First-principles data

crystal; symmetry; system; method; remark; result
YAg2Al; #225; gold incorporated on the silver sublattice, 1 of 32 replaced; DFT-HSE06; doubtful: the k-mesh, or the interpolation on it, may be too coarse; N(E) within ~0.4 eV of E_F 0.402 states/eV per atom
Mg2PtSn; #123; copper incorporated on the platinum sublattice, 1 of 8 replaced; DFT-HSE06; -; N(E) within ~0.4 eV of E_F 0.266 states/eV per atom
MgSc4C2S; P-6m2; neutral S vacancy, 32-atom cell; DFT-HSE06; -; N(E) within ~0.4 eV of E_F 0.420 states/eV per atom
W2Ru5Co; #38; zirconium incorporated on the tungsten sublattice (site 1 of 2), 1 of 8 replaced; DFT-PBEsol; -; N(E) within ~0.4 eV of E_F 1.016 states/eV per atom
VIr2; I41/amd; -; DFT-PBEsol; -; "N(E) within ~0.4 eV of E_F 0.855 states/eV per atom; spin polarization near the Fermi level 4.12 %; isotropic shear modulus μ (Hill approximation) 174.6 GPa; polycrystalline Young's modulus (Hill) 445.5 GPa; elastic stiffness c11 514.8 GPa; elastic stiffness c12 250.0 GPa"
Ga5AlSn; #123; -; HISS; -; N(E) within ~0.4 eV of E_F 0.318 states/eV per atom
WVS2Se2; #1; neutral selenium-site vacancy (site 2 of 4), 24-atom supercell; rVV10; -; N(E) within ~0.4 eV of E_F 0.505 states/eV per atom
CaPt4Al6; #187; mercury incorporated on the aluminum sublattice (5-fold site), 1 of 18 replaced; DFT-r2SCAN; -; N(E) within ~0.4 eV of E_F 0.330 states/eV per atom
ZrTaIr2Si2; #11; -; DFT-r2SCAN; -; N(E) within ~0.4 eV of E_F 0.445 states/eV per atom
Ba3CaRu2O9; P-3m1; Fe substituting for Ru, 25% Fe; OFR2; doubtful: a missing or small moment may come from starting with too little spin, or none; "N(E) within ~0.4 eV of E_F 0.584 states/eV per atom; spin polarization near the Fermi level -3.81 %; net spin magnetic moment per cell 3.103 Bohr magnetons; maximum local spin moment 2.029 Bohr magnetons"
MgSc6Cu5; #65; neutral antisite scandium on the copper sublattice (site 3 of 3), 36-atom supercell; DFT-HSE06; -; N(E) within ~0.4 eV of E_F 0.597 states/eV per atom
SrMg11Pt; #2; -; DFT-PBEsol; -; N(E) within ~0.4 eV of E_F 0.495 states/eV per atom
TaVSi; #189; -; r2SCAN+D3(BJ); -; "N(E) within ~0.4 eV of E_F 0.418 states/eV per atom; spin polarization near the Fermi level -23.59 %; maximum local spin moment 1.247 Bohr magnetons"
SmRh2; #227; copper incorporated on the rhodium sublattice, 25% Cu doping; DFT-PBEsol; -; "N(E) within ~0.4 eV of E_F 2.919 states/eV per atom; spin polarization near the Fermi level 82.74 %; net spin magnetic moment per cell 10.71 Bohr magnetons; maximum local spin moment 5.390 Bohr magnetons"
orthorhombic tungsten diphosphide; -; selenium incorporated on the tungsten sublattice, 1 of 12 replaced; DFT-HSE06; -; N(E) within ~0.4 eV of E_F 0.122 states/eV per atom
α-chromium; -; substitutional beryllium, 1 of 32 replaced; DFT-PBEsol; -; N(E) within ~0.4 eV of E_F 0.710 states/eV per atom
ordered BaAg2Sn0.5Ge1.5; #38; -; DFT-PBEsol; -; "N(E) within ~0.4 eV of E_F 0.372 states/eV per atom; isotropic shear modulus μ (Hill approximation) 33.34 GPa; polycrystalline Young's modulus (Hill) 85.57 GPa; highest zone-center phonon frequency of the computed cell 209.1 1/cm; BaAg2Sn2–BaAg2Ge2 mixing energy (I4/mmm endmembers as reference) -0.951 meV atom⁻¹; Poisson's ratio (Hill) 0.283"
MgHf2C; #166; silicon incorporated on the carbon sublattice, 1 of 13 replaced; MVS; -; N(E) within ~0.4 eV of E_F 0.385 states/eV per atom
fluorite-type purple plague; -; lead incorporated on the gold sublattice, 1 of 16 replaced; DFT-HSE06; doubtful; N(E) within ~0.4 eV of E_F 0.258 states/eV per atom
Ta3GeN; #63; neutral tantalum-site vacancy (17-fold site), 30-atom supercell; HISS; -; N(E) within ~0.4 eV of E_F 0.344 states/eV per atom
In2Au4BiSb; #38; -; rMS-RPBEl; -; N(E) within ~0.4 eV of E_F 0.382 states/eV per atom
CrHfCN; #156; neutral hafnium-site vacancy (next to 3 C and 3 N), 48-atom supercell; r2SCAN+rVV10; -; "N(E) within ~0.4 eV of E_F 0.248 states/eV per atom; spin polarization near the Fermi level 71.01 %; net spin magnetic moment per cell 29.72 Bohr magnetons; maximum local spin moment 2.495 Bohr magnetons"
Ti2CSi; #194; -; optB88-vdW; -; N(E) within ~0.4 eV of E_F 0.392 states/eV per atom
Ag2Sn; C2/m; -; DFT-PBEsol; -; N(E) within ~0.4 eV of E_F 0.325 states/eV per atom
PuGa6; #125; -; DFT-PBEsol; not the ground state; "N(E) within ~0.4 eV of E_F 1.171 states/eV per atom; spin polarization near the Fermi level 74.64 %; maximum local spin moment 5.018 Bohr magnetons"
AlB2P3; #186; -; DFT-PBEsol; -; N(E) within ~0.4 eV of E_F 0.113 states/eV per atom
Mg3PdAl3SnGe; #174; -; WC; -; N(E) within ~0.4 eV of E_F 0.252 states/eV per atom
RbBi2; Fd-3m; neutral Rb vacancy, 24-atom cell; DFT-r2SCAN; doubtful: the k-mesh, or the interpolation on it, may be too coarse; N(E) within ~0.4 eV of E_F 0.276 states/eV per atom
NbB; I41/amd; -; r2SCAN+D3(BJ); -; N(E) within ~0.4 eV of E_F 0.257 states/eV per atom
ordered MgRh2Sn0.5Ge0.5; #123; -; DFT-HSE06; -; N(E) within ~0.4 eV of E_F 0.306 states/eV per atom
SrGaBi; #62; -; r2SCAN+SOC; -; N(E) within ~0.4 eV of E_F 0.191 states/eV per atom
VNiGe; Pnma; -; DFT-r2SCAN; -; N(E) within ~0.4 eV of E_F 0.744 states/eV per atom